Simulation summary

Within DFT-r2SCAN, a nearest-neighbor C$_\text{N}$–Ge$_\text{Al}$ pair in wurtzite AlN (minimum-energy configuration at every charge state) (remark: not checked against measurements) is found to have a lowest principal elastic dipole moment at charge +1 and E$_F$ = E$_v$ (positive sign: defect expands the lattice) of 3.1 eV, an intermediate principal value of the elastic dipole tensor (positive = expansive) for charge state +1, Fermi level at the VBM of 4.2 eV and a P$_1$ in the +1 charge state for E$_F$ = E$_v$ (elastic dipole principal values ordered P$_1$ ≥ P$_2$ ≥ P$_3$, positive for dilatation of the crystal) of 9.3 eV.
The Mo$_\text{i}$ defect in m-HfO$_2$ (lowest-energy state along the hop path) was studied in DFT-PBEsol (remark: a rival form or path lies close; the supercell may bias an open shell's anisotropy; not checked against measurements), where its lowest principal elastic dipole moment at charge +2 and E$_F$ = E$_v$ (positive sign: defect expands the lattice) equals -5.1 eV, its intermediate principal value of the elastic dipole tensor (positive = expansive) for charge state +2, Fermi level at the VBM equals 12.5 eV and its P$_1$ in the +2 charge state for E$_F$ = E$_v$ (elastic dipole principal values ordered P$_1$ ≥ P$_2$ ≥ P$_3$, positive for dilatation of the crystal) equals 20.6 eV.
Within DFT-HSE06, a nearest-neighbor C$_\text{Al}$–C$_\text{Al}$ pair in alpha-Al$_2$O$_3$ (#167) (minimum-energy configuration at every charge state) (remark: the supercell may bias an open shell's anisotropy; not checked against measurements) is found to have a lowest principal elastic dipole moment at charge +3 and E$_F$ = E$_v$ (positive sign: defect expands the lattice) of -10.6 eV, an intermediate principal value of the elastic dipole tensor (positive = expansive) for charge state +3, Fermi level at the VBM of -5.1 eV and a P$_1$ in the +3 charge state for E$_F$ = E$_v$ (elastic dipole principal values ordered P$_1$ ≥ P$_2$ ≥ P$_3$, positive for dilatation of the crystal) of 38.0 eV.
Within DD-r²SCAN, the Y$_\text{Ge}$ defect in rutile GeO$_2$ (#136) (minimum-energy configuration at every charge state) (remark: not checked against measurements) is found to have a lowest principal elastic dipole moment at charge -1 and E$_F$ = E$_v$ (positive sign: defect expands the lattice) of 17.5 eV, an intermediate principal value of the elastic dipole tensor (positive = expansive) for charge state -1, Fermi level at the VBM of 34.9 eV and a P$_1$ in the -1 charge state for E$_F$ = E$_v$ (elastic dipole principal values ordered P$_1$ ≥ P$_2$ ≥ P$_3$, positive for dilatation of the crystal) of 36.9 eV.
Within DFT-PBEsol, the V$_\text{Si}$ defect in B31 NiSi (remark: not checked against measurements) is found to have a P$_{min}$, lowest principal value of the elastic dipole tensor P$_{ij}$ (P > 0 for expansion) of -8.8 eV, a middle principal value of the elastic dipole tensor P$_{ij}$ (positive = expands the crystal) of -7.2 eV and a largest principal value of the elastic dipole tensor (positive for lattice expansion) of -2.2 eV.
The S$_\text{i}$ defect in Si-I (lowest-energy state along the hop path) was studied in DFT-PBEsol (remark: the same calculation in r2SCAN missed its lab check), where its lowest principal elastic dipole moment at charge 0 (positive sign: defect expands the lattice) equals 3.0 eV, its median of the three elastic dipole tensor eigenvalues for the defect with charge 0 (positive when the crystal tends to expand) equals 4.8 eV and its largest eigenvalue of the defect force-dipole tensor at charge 0 (positive when the defect expands the lattice) equals 21.2 eV.
The Os$_\text{Si}$ defect in 4H-SiC (minimum-energy configuration at every charge state) was studied in DD-r²SCAN (remark: not checked against measurements), where its lowest principal elastic dipole moment at charge 0 (positive sign: defect expands the lattice) equals 8.9 eV, its median of the three elastic dipole tensor eigenvalues for the defect with charge 0 (positive when the crystal tends to expand) equals 8.9 eV and its largest eigenvalue of the defect force-dipole tensor at charge 0 (positive when the defect expands the lattice) equals 9.4 eV.
A nearest-neighbor B$_\text{Ge}$–H$_\text{i}$ pair in zinc-blende Si$_{0.5}$Ge$_{0.5}$ (#216) (ordered alloy, lowest-energy configuration for each charge state) was studied in DD-r²SCAN (remark: the pair may not be bound; not checked against measurements), where its lowest principal elastic dipole moment at charge -2 and E$_F$ = E$_v$ (positive sign: defect expands the lattice) equals -11.0 eV, its intermediate principal value of the elastic dipole tensor (positive = expansive) for charge state -2, Fermi level at the VBM equals -10.1 eV and its P$_1$ in the -2 charge state for E$_F$ = E$_v$ (elastic dipole principal values ordered P$_1$ ≥ P$_2$ ≥ P$_3$, positive for dilatation of the crystal) equals -9.9 eV.
Within HSEsol, a nearest-neighbor N$_\text{O}$–F$_\text{i}$ pair in alpha-quartz SiO$_2$ (#154) (minimum-energy configuration at every charge state) (remark: the supercell may bias an open shell's anisotropy; not checked against measurements) is found to have a lowest principal elastic dipole moment at charge +1 and E$_F$ = E$_v$ (positive sign: defect expands the lattice) of 0.0 eV, an intermediate principal value of the elastic dipole tensor (positive = expansive) for charge state +1, Fermi level at the VBM of 1.9 eV and a P$_1$ in the +1 charge state for E$_F$ = E$_v$ (elastic dipole principal values ordered P$_1$ ≥ P$_2$ ≥ P$_3$, positive for dilatation of the crystal) of 3.1 eV.
The H$_\text{i}$ defect in α-BeO (minimum-energy configuration at every charge state) was studied in DFT-r2SCAN (remark: not checked against measurements), where its lowest principal elastic dipole moment at charge -1 and E$_F$ = E$_v$ (positive sign: defect expands the lattice) equals 8.2 eV, its intermediate principal value of the elastic dipole tensor (positive = expansive) for charge state -1, Fermi level at the VBM equals 9.9 eV and its P$_1$ in the -1 charge state for E$_F$ = E$_v$ (elastic dipole principal values ordered P$_1$ ≥ P$_2$ ≥ P$_3$, positive for dilatation of the crystal) equals 9.9 eV.
Within DFT-HSE06, La on Hf's site in HfSiO4 (I41/amd) (in its lowest form at each charge) (remark: not checked against measurements) is found to have a lowest principal elastic dipole moment at charge -1 and E$_F$ = E$_v$ (positive sign: defect expands the lattice) of 25.8 eV, an intermediate principal value of the elastic dipole tensor (positive = expansive) for charge state -1, Fermi level at the VBM of 25.8 eV and a P$_1$ in the -1 charge state for E$_F$ = E$_v$ (elastic dipole principal values ordered P$_1$ ≥ P$_2$ ≥ P$_3$, positive for dilatation of the crystal) of 26.9 eV.
A nearest-neighbor B$_\text{C}$–H$_\text{i}$ pair in diamond (C) (minimum-energy configuration at every charge state) was studied in DFT-r2SCAN (remark: the pair may not be bound), where its lowest principal elastic dipole moment at charge -1 and E$_F$ = E$_v$ (positive sign: defect expands the lattice) equals 8.6 eV, its intermediate principal value of the elastic dipole tensor (positive = expansive) for charge state -1, Fermi level at the VBM equals 8.7 eV and its P$_1$ in the -1 charge state for E$_F$ = E$_v$ (elastic dipole principal values ordered P$_1$ ≥ P$_2$ ≥ P$_3$, positive for dilatation of the crystal) equals 39.5 eV.
Within DD-r²SCAN, a vacancy of O next to a vacancy of O in beta-Ga2O3 (C2/m) (in its lowest form at each charge) (remark: not checked against measurements) is found to have a lowest principal elastic dipole moment at charge +2 and E$_F$ = E$_v$ (positive sign: defect expands the lattice) of -7.4 eV, an intermediate principal value of the elastic dipole tensor (positive = expansive) for charge state +2, Fermi level at the VBM of 0.7 eV and a P$_1$ in the +2 charge state for E$_F$ = E$_v$ (elastic dipole principal values ordered P$_1$ ≥ P$_2$ ≥ P$_3$, positive for dilatation of the crystal) of 5.9 eV.
Within DD-r²SCAN, Si on In's site next to interstitial H in CuAu-I ordered InGaAs2 (P-4m2) (an ordered alloy, in its lowest form at each charge) (remark: not checked against measurements) is found to have a lowest principal elastic dipole moment at charge 0 (positive sign: defect expands the lattice) of -5.1 eV, a median of the three elastic dipole tensor eigenvalues for the defect with charge 0 (positive when the crystal tends to expand) of -5.1 eV and a largest eigenvalue of the defect force-dipole tensor at charge 0 (positive when the defect expands the lattice) of -4.3 eV.
Mg on Zn's site next to interstitial O in InGaZnO4 (P2/m) (with its cations ordered, in its lowest form at each charge) was studied in DD-r²SCAN (remark: the pair may not be bound; not checked against measurements), where its lowest principal elastic dipole moment at charge 0 (positive sign: defect expands the lattice) equals 6.0 eV, its median of the three elastic dipole tensor eigenvalues for the defect with charge 0 (positive when the crystal tends to expand) equals 10.2 eV and its largest eigenvalue of the defect force-dipole tensor at charge 0 (positive when the defect expands the lattice) equals 13.6 eV.
Within DFT-PBEsol, a nearest-neighbor O$_\text{N}$–V$_\text{N}$ pair in alpha-GaN (lowest-energy state along the hop path) (remark: the pair may not be bound; a rival form or path lies close; not checked against measurements) is found to have a lowest principal elastic dipole moment at charge +2 and E$_F$ = E$_v$ (positive sign: defect expands the lattice) of -3.6 eV, an intermediate principal value of the elastic dipole tensor (positive = expansive) for charge state +2, Fermi level at the VBM of 1.9 eV and a P$_1$ in the +2 charge state for E$_F$ = E$_v$ (elastic dipole principal values ordered P$_1$ ≥ P$_2$ ≥ P$_3$, positive for dilatation of the crystal) of 2.7 eV.
Within DFT-HSE06, interstitial Mg in HfZrO4 (Pc) (an ordered alloy, in the lowest form on its migration path) (remark: a rival form or path lies close; not checked against measurements) is found to have a lowest principal elastic dipole moment at charge +2 and E$_F$ = E$_v$ (positive sign: defect expands the lattice) of 13.1 eV, an intermediate principal value of the elastic dipole tensor (positive = expansive) for charge state +2, Fermi level at the VBM of 16.7 eV and a P$_1$ in the +2 charge state for E$_F$ = E$_v$ (elastic dipole principal values ordered P$_1$ ≥ P$_2$ ≥ P$_3$, positive for dilatation of the crystal) of 33.1 eV.
Within DFT-r2SCAN, the N$_\text{O}$ defect in rhombohedral perovskite AlLaO$_3$ (minimum-energy configuration at every charge state) (remark: rough, as the host's stress is far from linear; not checked against measurements) is found to have a lowest principal elastic dipole moment at charge -1 and E$_F$ = E$_v$ (positive sign: defect expands the lattice) of 2.0 eV, an intermediate principal value of the elastic dipole tensor (positive = expansive) for charge state -1, Fermi level at the VBM of 2.5 eV and a P$_1$ in the -1 charge state for E$_F$ = E$_v$ (elastic dipole principal values ordered P$_1$ ≥ P$_2$ ≥ P$_3$, positive for dilatation of the crystal) of 6.4 eV.
Within RPBE, the Be$_\text{Ti}$ defect in α-Ti (#194) (remark: the same calculation in PBEsol missed its lab check) is found to have a P$_{min}$, lowest principal value of the elastic dipole tensor P$_{ij}$ (P > 0 for expansion) of -5.9 eV, a middle principal value of the elastic dipole tensor P$_{ij}$ (positive = expands the crystal) of -5.6 eV and a largest principal value of the elastic dipole tensor (positive for lattice expansion) of -5.6 eV.
The Mn$_\text{Al}$ defect in C16 Al$_2$Cu was studied in RPBE (remark: not checked against measurements), where its P$_{min}$, lowest principal value of the elastic dipole tensor P$_{ij}$ (P > 0 for expansion) equals -2.7 eV, its middle principal value of the elastic dipole tensor P$_{ij}$ (positive = expands the crystal) equals -1.7 eV and its largest principal value of the elastic dipole tensor (positive for lattice expansion) equals 0.3 eV.
Within DFT-r2SCAN, interstitial Zr in monoclinic ZrO2 (P21/c) (in its lowest form at each charge) (remark: a doubtful state; not checked against measurements) is found to have a lowest principal elastic dipole moment at charge +4 and E$_F$ = E$_v$ (positive sign: defect expands the lattice) of 13.3 eV, an intermediate principal value of the elastic dipole tensor (positive = expansive) for charge state +4, Fermi level at the VBM of 27.2 eV and a P$_1$ in the +4 charge state for E$_F$ = E$_v$ (elastic dipole principal values ordered P$_1$ ≥ P$_2$ ≥ P$_3$, positive for dilatation of the crystal) of 32.4 eV.
The P$_\text{Ga}$ defect in zinc-blende GaP (minimum-energy configuration at every charge state) was studied in DFT-r2SCAN (remark: not checked against measurements), where its lowest principal elastic dipole moment at charge 0 (positive sign: defect expands the lattice) equals -3.4 eV, its median of the three elastic dipole tensor eigenvalues for the defect with charge 0 (positive when the crystal tends to expand) equals -3.4 eV and its largest eigenvalue of the defect force-dipole tensor at charge 0 (positive when the defect expands the lattice) equals 5.9 eV.
The Y$_\text{Ge}$ defect in diamond-cubic Ge (#227) (minimum-energy configuration at every charge state) was studied in DFT-r2SCAN, where its lowest principal elastic dipole moment at charge +1 and E$_F$ = E$_v$ (positive sign: defect expands the lattice) equals -6.2 eV, its intermediate principal value of the elastic dipole tensor (positive = expansive) for charge state +1, Fermi level at the VBM equals 13.0 eV and its P$_1$ in the +1 charge state for E$_F$ = E$_v$ (elastic dipole principal values ordered P$_1$ ≥ P$_2$ ≥ P$_3$, positive for dilatation of the crystal) equals 13.0 eV.
Within DFT-HSE06, the Li$_\text{i}$ defect in wurtzite ZnO (minimum-energy configuration at every charge state) (remark: not checked against measurements) is found to have a lowest principal elastic dipole moment at charge +1 and E$_F$ = E$_v$ (positive sign: defect expands the lattice) of 4.9 eV, an intermediate principal value of the elastic dipole tensor (positive = expansive) for charge state +1, Fermi level at the VBM of 5.8 eV and a P$_1$ in the +1 charge state for E$_F$ = E$_v$ (elastic dipole principal values ordered P$_1$ ≥ P$_2$ ≥ P$_3$, positive for dilatation of the crystal) of 5.8 eV.
Within DFT-r2SCAN, a nearest-neighbor Zn$_\text{Ru}$–V$_\text{Ru}$ pair in hexagonal close-packed Ru (lowest-energy state along the hop path) (remark: a rival form or path lies close; the same calculation in PBEsol missed its lab check) is found to have a P$_{min}$, lowest principal value of the elastic dipole tensor P$_{ij}$ (P > 0 for expansion) of -9.0 eV, a middle principal value of the elastic dipole tensor P$_{ij}$ (positive = expands the crystal) of -8.9 eV and a largest principal value of the elastic dipole tensor (positive for lattice expansion) of -5.1 eV.
Within DFT-PBEsol, the He$_\text{i}$ defect in hcp Co (lowest-energy state along the hop path) (remark: a rival form or path lies close; the same calculation in RPBE missed its lab check) is found to have a P$_{min}$, lowest principal value of the elastic dipole tensor P$_{ij}$ (P > 0 for expansion) of 7.2 eV, a middle principal value of the elastic dipole tensor P$_{ij}$ (positive = expands the crystal) of 10.4 eV and a largest principal value of the elastic dipole tensor (positive for lattice expansion) of 10.4 eV.
A nearest-neighbor N$_\text{O}$–N$_\text{O}$ pair in anatase TiO$_2$ (#141) (minimum-energy configuration at every charge state) was studied in DD-r²SCAN (remark: not checked against measurements), where its lowest principal elastic dipole moment at charge +4 and E$_F$ = E$_v$ (positive sign: defect expands the lattice) equals 19.2 eV, its intermediate principal value of the elastic dipole tensor (positive = expansive) for charge state +4, Fermi level at the VBM equals 22.4 eV and its P$_1$ in the +4 charge state for E$_F$ = E$_v$ (elastic dipole principal values ordered P$_1$ ≥ P$_2$ ≥ P$_3$, positive for dilatation of the crystal) equals 27.4 eV.
Within DFT-PBEsol, a nearest-neighbor Cu$_\text{Rh}$–V$_\text{Rh}$ pair in face-centered cubic Rh (lowest-energy state along the hop path) (remark: a rival form or path lies close; this method missed its lab check) is found to have a P$_{min}$, lowest principal value of the elastic dipole tensor P$_{ij}$ (P > 0 for expansion) of -11.7 eV, a middle principal value of the elastic dipole tensor P$_{ij}$ (positive = expands the crystal) of -11.3 eV and a largest principal value of the elastic dipole tensor (positive for lattice expansion) of -10.5 eV.
F on O's site next to a vacancy of Si in Si2N2O (Cmc21) (in its lowest form at each charge) was studied in DFT-r2SCAN (remark: the supercell may bias an open shell's anisotropy; not checked against measurements), where its lowest principal elastic dipole moment at charge -1 and E$_F$ = E$_v$ (positive sign: defect expands the lattice) equals 1.0 eV, its intermediate principal value of the elastic dipole tensor (positive = expansive) for charge state -1, Fermi level at the VBM equals 3.4 eV and its P$_1$ in the -1 charge state for E$_F$ = E$_v$ (elastic dipole principal values ordered P$_1$ ≥ P$_2$ ≥ P$_3$, positive for dilatation of the crystal) equals 7.8 eV.
Within DD-r²SCAN, a nearest-neighbor Al$_\text{In}$–N$_\text{O}$ pair in c-In$_2$O$_3$ (minimum-energy configuration at every charge state) (remark: the supercell may bias an open shell's anisotropy; not checked against measurements) is found to have a lowest principal elastic dipole moment at charge 0 (positive sign: defect expands the lattice) of -12.1 eV, a median of the three elastic dipole tensor eigenvalues for the defect with charge 0 (positive when the crystal tends to expand) of -10.3 eV and a largest eigenvalue of the defect force-dipole tensor at charge 0 (positive when the defect expands the lattice) of -8.9 eV.